First-principles data

With rev-vdW-DF2, we obtain for subsurface C interstitial in Ir(100) (areal carbon concentration 1.7 nm⁻², lowest-energy configuration with the atom 2.15–4.3 Å below the surface) (remark: the real surface reconstructs, unlike this one) a signed vertical distance of C above the clean slab's top atoms of -3.69 Å, a nearest-neighbor C–Ir distance of 2.04 Å and a Bader charge of the carbon atom of -0.57 e.